DFT results

Formula	System	Method	Remark	Total electron-impact ionization cross section at 8 eV [Å²]	Total electron-impact ionization cross section at 10 eV [Å²]	Total electron-impact ionization cross section at 12 eV [Å²]	Total electron-impact ionization cross section at 15 eV [Å²]	Total electron-impact ionization cross section at 20 eV [Å²]	Total electron-impact ionization cross section at 30 eV [Å²]
gaseous Fe(CO)3(OH2)	name: aquatricarbonyliron	binary-encounter-Bethe (BEB) theory on Hartree-Fock orbitals with an ωB97M-V threshold	not checked against measurements; Hartree-Fock's electronic state may differ from DFT's	0.221	0.668	1.10	1.71	3.42	7.28
gaseous Mo(C2H4)(CO)3	name: tricarbonyl(ethylene)molybdenum	binary-encounter-Bethe (BEB) theory on Hartree-Fock orbitals with an ωB97M-V threshold	not checked against measurements; Hartree-Fock's electronic state may differ from DFT's	0.0735	0.893	1.88	3.38	6.53	12.1
gaseous Ge(SiH3)	name: (silyl)germanium	binary-encounter-Bethe (BEB) theory on Hartree-Fock orbitals with an ωB97M-V threshold	not checked against measurements	0.0992	0.871	1.81	3.28	5.51	8.08
gaseous MoCpH(CO)	name: carbonyl(cyclopentadienyl)hydridomolybdenum	binary-encounter-Bethe (BEB) theory on Hartree-Fock orbitals with an ωB97M-V threshold	not checked against measurements; Hartree-Fock's electronic state may differ from DFT's	0.282	1.06	2.47	4.54	8.45	14.2
gaseous Zr(O)H	name: hydridooxozirconium	binary-encounter-Bethe (BEB) theory on Hartree-Fock orbitals with an ωB97M-V threshold	not checked against measurements; Hartree-Fock's electronic state may differ from DFT's	0.224	0.660	1.14	2.27	3.90	5.65
gaseous BaO	name: barium monoxide	binary-encounter-Bethe (BEB) theory on Hartree-Fock orbitals with an ωB97M-V threshold	not checked against measurements; too low, as an outer core shell is left out	0.910	2.35	3.55	4.95	6.49	8.02
gaseous VMe2	name: dimethylvanadium	binary-encounter-Bethe (BEB) theory on Hartree-Fock orbitals with an ωB97M-V threshold	not checked against measurements; Hartree-Fock's electronic state may differ from DFT's	0.0604	0.389	0.995	2.28	4.75	7.87
gaseous BH(NMe2)	name: (dimethylamido)hydridoboron	binary-encounter-Bethe (BEB) theory on Hartree-Fock orbitals with an ωB97M-V threshold	not checked against measurements	0.0908	0.415	0.840	1.56	3.57	6.72
gaseous SnH2(NH3)	name: amminedihydridotin	binary-encounter-Bethe (BEB) theory on Hartree-Fock orbitals with an ωB97M-V threshold	not checked against measurements	0.115	1.01	2.07	3.55	5.44	7.74
gaseous Nb(SH)	name: (sulfanyl)niobium	binary-encounter-Bethe (BEB) theory on Hartree-Fock orbitals with an ωB97M-V threshold	not checked against measurements; Hartree-Fock's electronic state may differ from DFT's	0.251	0.953	2.30	4.23	6.69	9.23
gaseous InMe2(OPh)	name: dimethyl(phenoxo)indium	binary-encounter-Bethe (BEB) theory on Hartree-Fock orbitals with an ωB97M-V threshold	not checked against measurements	0.0808	0.786	1.82	3.91	8.81	16.0
gaseous SiHMe2	name: hydridodimethylsilicon	binary-encounter-Bethe (BEB) theory on Hartree-Fock orbitals with an ωB97M-V threshold	not checked against measurements	0.0901	0.482	0.820	1.76	4.10	7.28
gaseous HfI3	name: hafnium triiodide	binary-encounter-Bethe (BEB) theory on Hartree-Fock orbitals with an ωB97M-V threshold	not checked against measurements; Hartree-Fock's electronic state may differ from DFT's	0.0705	0.358	1.86	6.01	11.2	16.7
gaseous Ta(NEtMe)3	name: tris(ethylmethylamido)tantalum	binary-encounter-Bethe (BEB) theory on Hartree-Fock orbitals with an ωB97M-V threshold	not checked against measurements; Hartree-Fock's electronic state may differ from DFT's	2.10	3.37	4.95	8.00	15.4	26.5
gaseous SnMe2	name: dimethyltin	binary-encounter-Bethe (BEB) theory on Hartree-Fock orbitals with an ωB97M-V threshold	not checked against measurements	0.00533	0.690	1.56	2.75	5.40	8.58